{"formula": "SnMg2Te4", "sg": "I-42m, no. 121", "xc": "PET-MAD-S 1.6+D3(BJ) (machine-learned potential)", "elastic stiffness constant C44 [GPa]": 19.54, "Hill-averaged Poisson ratio": 0.287, "longitudinal sound velocity v_l (polycrystalline) [km s⁻¹]": 2.902, "isotropic aggregate V_S [km s⁻¹]": 1.586, "elastic-constant Debye temperature T_D [K]": 160.8}
{"formula": "Mn2BaPSb", "sg": "I4mm, no. 107", "xc": "MACE-MPA-0 (machine-learned potential)", "elastic stiffness constant C44 [GPa]": 48.16, "Hill-averaged Poisson ratio": 0.247, "longitudinal sound velocity v_l (polycrystalline) [km s⁻¹]": 3.950, "isotropic aggregate V_S [km s⁻¹]": 2.290, "elastic-constant Debye temperature T_D [K]": 273.2}
{"formula": "SrCoSb", "sg": "P63/mmc", "xc": "PBEsol", "elastic stiffness constant C44 [GPa]": 29.05, "Hill-averaged Poisson ratio": 0.314, "longitudinal sound velocity v_l (polycrystalline) [km s⁻¹]": 4.053, "isotropic aggregate V_S [km s⁻¹]": 2.109, "elastic-constant Debye temperature T_D [K]": 242.6}
{"formula": "Zn2PdY3", "sg": "P4/mmm, no. 123", "xc": "PET-OMat-S (machine-learned potential)", "elastic stiffness constant C44 [GPa]": 32.87, "Hill-averaged Poisson ratio": 0.295, "longitudinal sound velocity v_l (polycrystalline) [km s⁻¹]": 4.181, "isotropic aggregate V_S [km s⁻¹]": 2.254, "elastic-constant Debye temperature T_D [K]": 265.6}
{"formula": "AlCr3CoZnSe8", "sg": "R3m, no. 160", "xc": "MACE-MPA-0 (machine-learned potential)", "remark": "not the ground state", "elastic stiffness constant C44 [GPa]": 25.44, "Hill-averaged Poisson ratio": 0.317, "longitudinal sound velocity v_l (polycrystalline) [km s⁻¹]": 4.423, "isotropic aggregate V_S [km s⁻¹]": 2.290, "elastic-constant Debye temperature T_D [K]": 277.4}
{"formula": "PtCoBa2N", "sg": "P4/mmm, no. 123", "xc": "PET-OMat-S (machine-learned potential)", "remark": "not the ground state", "elastic stiffness constant C44 [GPa]": 15.64, "Hill-averaged Poisson ratio": 0.307, "longitudinal sound velocity v_l (polycrystalline) [km s⁻¹]": 3.695, "isotropic aggregate V_S [km s⁻¹]": 1.950, "elastic-constant Debye temperature T_D [K]": 227.1}
{"formula": "Ni5PdAl2", "sg": "I4/mmm", "xc": "EAM (force field)", "elastic stiffness constant C44 [GPa]": 54.31, "Hill-averaged Poisson ratio": 0.327, "longitudinal sound velocity v_l (polycrystalline) [km s⁻¹]": 4.242, "isotropic aggregate V_S [km s⁻¹]": 2.151, "elastic-constant Debye temperature T_D [K]": 306.2}
{"formula": "W4Ta", "sg": "I4/m, no. 87", "xc": "EAM (force field)", "elastic stiffness constant C44 [GPa]": 142.9, "Hill-averaged Poisson ratio": 0.292, "longitudinal sound velocity v_l (polycrystalline) [km s⁻¹]": 4.955, "isotropic aggregate V_S [km s⁻¹]": 2.687, "elastic-constant Debye temperature T_D [K]": 352.7, "experiment": "Ta0.20W0.80 (alloy, A2 (bcc), Im-3m): Debye temperature = 354 K (calorimetric, low-temperature limit)"}
{"formula": "InCr2Hf", "sg": "P4/mmm, no. 123", "xc": "PET-OMat-S (machine-learned potential)", "remark": "not the ground state", "elastic stiffness constant C44 [GPa]": 88.86, "Hill-averaged Poisson ratio": 0.259, "longitudinal sound velocity v_l (polycrystalline) [km s⁻¹]": 4.356, "isotropic aggregate V_S [km s⁻¹]": 2.484, "elastic-constant Debye temperature T_D [K]": 320.3}
{"formula": "Co4CuAl5", "sg": "P4/mmm", "xc": "PET-OMat-S (machine-learned potential)", "elastic stiffness constant C44 [GPa]": 127.0, "Hill-averaged Poisson ratio": 0.260, "longitudinal sound velocity v_l (polycrystalline) [km s⁻¹]": 6.802, "isotropic aggregate V_S [km s⁻¹]": 3.873, "elastic-constant Debye temperature T_D [K]": 560.8}
{"formula": "NiPt2Zr3Si3", "sg": "P3m1, no. 156", "case": "same cell size and shape as Ti3Pt2NiSi3", "xc": "PET-OMat-S (machine-learned potential)", "elastic stiffness constant C44 [GPa]": 87.84, "Hill-averaged Poisson ratio": 0.341, "longitudinal sound velocity v_l (polycrystalline) [km s⁻¹]": 6.220, "isotropic aggregate V_S [km s⁻¹]": 3.059, "elastic-constant Debye temperature T_D [K]": 403.8}
{"formula": "Cd5HgS3Se3", "sg": "P3m1", "xc": "Stillinger-Weber (force field)", "elastic stiffness constant C44 [GPa]": 30.13, "Hill-averaged Poisson ratio": 0.261, "longitudinal sound velocity v_l (polycrystalline) [km s⁻¹]": 4.202, "isotropic aggregate V_S [km s⁻¹]": 2.391, "elastic-constant Debye temperature T_D [K]": 266.1}
{"formula": "PbGaNi2Fe4", "sg": "P-4m2, no. 115", "xc": "SevenNet-l3i5 (machine-learned potential)", "elastic stiffness constant C44 [GPa]": 63.96, "Hill-averaged Poisson ratio": 0.384, "longitudinal sound velocity v_l (polycrystalline) [km s⁻¹]": 4.147, "isotropic aggregate V_S [km s⁻¹]": 1.800, "elastic-constant Debye temperature T_D [K]": 257.1}
{"formula": "Pb2HgMgAs4", "sg": "I-4, no. 82", "case": "same cell size and shape as MgHgSn2As4", "xc": "MACE-MPA-0 (machine-learned potential)", "elastic stiffness constant C44 [GPa]": 4.41, "Hill-averaged Poisson ratio": 0.453, "longitudinal sound velocity v_l (polycrystalline) [km s⁻¹]": 3.102, "isotropic aggregate V_S [km s⁻¹]": 0.907, "elastic-constant Debye temperature T_D [K]": 100.2}
{"formula": "Ga4ScLuLa2", "sg": "P4/mmm, no. 123", "xc": "PET-OMAD-S (machine-learned potential)", "elastic stiffness constant C44 [GPa]": 42.56, "Hill-averaged Poisson ratio": 0.385, "longitudinal sound velocity v_l (polycrystalline) [km s⁻¹]": 3.477, "isotropic aggregate V_S [km s⁻¹]": 1.505, "elastic-constant Debye temperature T_D [K]": 180.0}
{"formula": "GaAlN2", "sg": "P-3m1, no. 164", "xc": "SevenNet-l3i5 (machine-learned potential)", "elastic stiffness constant C44 [GPa]": 98.69, "Hill-averaged Poisson ratio": 0.284, "longitudinal sound velocity v_l (polycrystalline) [km s⁻¹]": 8.436, "isotropic aggregate V_S [km s⁻¹]": 4.630, "elastic-constant Debye temperature T_D [K]": 736.9}
{"formula": "MgLiAsO4", "sg": "I-4, no. 82", "xc": "SevenNet-0 (machine-learned potential)", "elastic stiffness constant C44 [GPa]": 31.13, "Hill-averaged Poisson ratio": 0.311, "longitudinal sound velocity v_l (polycrystalline) [km s⁻¹]": 5.205, "isotropic aggregate V_S [km s⁻¹]": 2.728, "elastic-constant Debye temperature T_D [K]": 379.3}
{"formula": "AuRuTa4", "sg": "P4/mmm, no. 123", "xc": "PET-OMat-S (machine-learned potential)", "remark": "doubtful: it relaxed to a cell whose proportions differ from the given one's by over 8%", "elastic stiffness constant C44 [GPa]": 35.67, "Hill-averaged Poisson ratio": 0.438, "longitudinal sound velocity v_l (polycrystalline) [km s⁻¹]": 3.785, "isotropic aggregate V_S [km s⁻¹]": 1.261, "elastic-constant Debye temperature T_D [K]": 164.3}
{"formula": "HgZnSe2", "sg": "P63mc", "xc": "PET-OMat-S (machine-learned potential)", "elastic stiffness constant C44 [GPa]": 17.43, "Hill-averaged Poisson ratio": 0.323, "longitudinal sound velocity v_l (polycrystalline) [km s⁻¹]": 3.334, "isotropic aggregate V_S [km s⁻¹]": 1.706, "elastic-constant Debye temperature T_D [K]": 189.4}
{"formula": "Ga3InBP5", "sg": "R3m, no. 160", "xc": "MACE-MPA-0 (machine-learned potential)", "elastic stiffness constant C44 [GPa]": 32.55, "Hill-averaged Poisson ratio": 0.296, "theoretical Vickers hardness (H_v, empirical model) [GPa]": 5.440, "longitudinal sound velocity v_l (polycrystalline) [km s⁻¹]": 5.543, "isotropic aggregate V_S [km s⁻¹]": 2.985, "elastic-constant Debye temperature T_D [K]": 364.8}
{"formula": "Bi2Cu2O2SSe", "sg": "P4mm, no. 99", "xc": "MACE-MPA-0+D3(BJ) (machine-learned potential)", "elastic stiffness constant C44 [GPa]": 32.23, "Hill-averaged Poisson ratio": 0.335, "longitudinal sound velocity v_l (polycrystalline) [km s⁻¹]": 3.968, "isotropic aggregate V_S [km s⁻¹]": 1.978, "elastic-constant Debye temperature T_D [K]": 260.3}
{"formula": "InCs2H5", "sg": "P4/mmm, no. 123", "xc": "SevenNet-l3i5 (machine-learned potential)", "elastic stiffness constant C44 [GPa]": 12.35, "Hill-averaged Poisson ratio": 0.236, "longitudinal sound velocity v_l (polycrystalline) [km s⁻¹]": 2.841, "isotropic aggregate V_S [km s⁻¹]": 1.669, "elastic-constant Debye temperature T_D [K]": 194.3}
{"formula": "Gd2S2Te", "sg": "P-3m1", "xc": "PET-OMat-S (machine-learned potential)", "elastic stiffness constant C44 [GPa]": 30.49, "Hill-averaged Poisson ratio": 0.331, "longitudinal sound velocity v_l (polycrystalline) [km s⁻¹]": 3.705, "isotropic aggregate V_S [km s⁻¹]": 1.863, "elastic-constant Debye temperature T_D [K]": 206.1}
{"formula": "Zn2CoFeHf8", "sg": "I4/mmm, no. 139", "xc": "PET-OMat-S (machine-learned potential)", "elastic stiffness constant C44 [GPa]": 57.86, "Hill-averaged Poisson ratio": 0.312, "longitudinal sound velocity v_l (polycrystalline) [km s⁻¹]": 3.822, "isotropic aggregate V_S [km s⁻¹]": 1.996, "elastic-constant Debye temperature T_D [K]": 250.3}
{"formula": "MgEuSb", "sg": "I4/mmm, no. 139", "xc": "MACE-MPA-0 (machine-learned potential)", "elastic stiffness constant C44 [GPa]": 17.62, "Hill-averaged Poisson ratio": 0.267, "longitudinal sound velocity v_l (polycrystalline) [km s⁻¹]": 3.564, "isotropic aggregate V_S [km s⁻¹]": 2.009, "elastic-constant Debye temperature T_D [K]": 216.9}
{"formula": "Ru2TaMg", "sg": "P4/mmm, no. 123", "xc": "SevenNet-0 (machine-learned potential)", "elastic stiffness constant C44 [GPa]": 31.70, "Hill-averaged Poisson ratio": 0.367, "longitudinal sound velocity v_l (polycrystalline) [km s⁻¹]": 3.835, "isotropic aggregate V_S [km s⁻¹]": 1.758, "elastic-constant Debye temperature T_D [K]": 234.4}
{"formula": "Tl2Fe3Ti", "sg": "P4/mmm, no. 123", "xc": "PET-OMat-S (machine-learned potential)", "elastic stiffness constant C44 [GPa]": 26.33, "Hill-averaged Poisson ratio": 0.349, "longitudinal sound velocity v_l (polycrystalline) [km s⁻¹]": 3.111, "isotropic aggregate V_S [km s⁻¹]": 1.498, "elastic-constant Debye temperature T_D [K]": 196.2}
{"formula": "TiY3O", "sg": "Pm-3m, no. 221", "xc": "PBEsol", "elastic stiffness constant C44 [GPa]": 56.81, "maximum spin magnetic moment on a single atom [μ_B]": 0.379, "Hill-averaged Poisson ratio": 0.264, "longitudinal sound velocity v_l (polycrystalline) [km s⁻¹]": 4.988, "isotropic aggregate V_S [km s⁻¹]": 2.825, "elastic-constant Debye temperature T_D [K]": 339.6}
{"formula": "Ru2ScAs2", "sg": "I4/mmm, no. 139", "xc": "PET-MAD-S 1.6 (machine-learned potential)", "elastic stiffness constant C44 [GPa]": 35.89, "Hill-averaged Poisson ratio": 0.337, "longitudinal sound velocity v_l (polycrystalline) [km s⁻¹]": 5.210, "isotropic aggregate V_S [km s⁻¹]": 2.582, "elastic-constant Debye temperature T_D [K]": 337.5}
{"formula": "Al5CoFe4", "sg": "P4/mmm, no. 123", "xc": "SevenNet-l3i5 (machine-learned potential)", "elastic stiffness constant C44 [GPa]": 131.8, "Hill-averaged Poisson ratio": 0.278, "longitudinal sound velocity v_l (polycrystalline) [km s⁻¹]": 7.488, "isotropic aggregate V_S [km s⁻¹]": 4.151, "elastic-constant Debye temperature T_D [K]": 604.9}
{"formula": "Ni5CuAl4", "sg": "P4/mmm", "xc": "MACE-MPA-0 (machine-learned potential)", "elastic stiffness constant C44 [GPa]": 115.7, "Hill-averaged Poisson ratio": 0.334}
{"formula": "TaV2CrN4", "sg": "R3m", "xc": "PET-OMat-S (machine-learned potential)", "elastic stiffness constant C44 [GPa]": 145.9, "Hill-averaged Poisson ratio": 0.314, "longitudinal sound velocity v_l (polycrystalline) [km s⁻¹]": 6.840, "isotropic aggregate V_S [km s⁻¹]": 3.561, "elastic-constant Debye temperature T_D [K]": 563.7}